Calculated properties

Crystal, Space group, Case, Theory, Remark, Result, lab value
wolframite InTaO₄, -, -, r2SCAN, -, effective mass of electrons 1.05 mₑ, -
B2 CoAl, "Pm-3m, cubic", -, PBEsol, "doubtful: the average over energy may be far from the value at the Fermi level itself, and can even change the other way", electronic density of states near the Fermi level (within about 0.2 eV) 0.488 states/eV per atom, -
O2 Zr1, "Pbcn, orthorhombic", -, LDA, -, calculated electronic band gap 4.2 eV, O2 Zr1 (phase not stated): band gap 5.8 eV
NaAg2AlF6, Fm-3m, at 1.5 GPa, PBEsol+D3(BJ), -, calculated electronic band gap 2.0 eV, -
Y5SeP4, R-3m, -, PBEsol, -, ΔEf -1.8 eV atom⁻¹, -
C₁₂H₈N₂Te₄, "P-1, triclinic", -, r2SCAN+D3(BJ)-ATM, -, electronic density of states near the Fermi level (within about 0.4 eV) 0.088 states/eV per atom, -
ordered Cd₀.₆Hg₀.₄Se₀.₂Te₀.₈, "R3m, rhombohedral", -, HSE06, -, cell parameter a 4.587 Å; unit cell dimension c 56.09 Å; calculated density 6.471 g/cm^3; average nearest-neighbor distance ⟨dNN⟩ 2.789 Å, -
Al3 Ti4, "P6/mmm, hexagonal", uniaxial [11-20] strain of +1%, HSE06, -, average volume per atom 16 Å3/atom, -
F3 In1 K1, "R3, rhombohedral", -, PBEsol, doubtful, direction-averaged hole mass mh (harmonic mean) 1.927 mₑ, -
CoCrRhSe4, Cm, -, r2SCAN, -, ΔEf -0.5 eV atom⁻¹, -
Ge4 Nb3 Ti3, "Amm2, orthorhombic", -, LDA, -, calculated electronic band gap 0.0 eV, -
Al1 Ga2 Gd1 Ni4, "R-3m, rhombohedral", -, SevenNet-0 (machine-learned potential), -, VRH shear modulus G 24.12 GPa; modulus of elasticity (Hill average) 67.35 GPa; stiffness matrix element C11 172.2 GPa; stiffness matrix element C12 107.6 GPa; stiffness matrix element C13 77.46 GPa; stiffness matrix element C33 127.5 GPa, -